tetragonal AgCuZnGeTe4 (space group I-4), Pb on the Ag site (PbAg), on 1 of 4 sublattice sites | r2SCAN+SOC | D(E) averaged from about 0.4 eV below to about 0.4 eV above E_F 0.253 states/eV per atom
Ir2Rh3 (space group P21/m), (010) surface, 7.6 Å film | r2SCAN meta-GGA | calculated bandgap energy 0.00 eV
SrPtAgGa2 (space group P4/nmm), (100) surface, 4.4 Å film | r2SCAN meta-GGA | γ_surf 0.93 J m⁻²
orthorhombic NbW4Mo2(010) slab (space group Fmm2), 8.9 Å thick film | HISS | electron work function 4.86 eV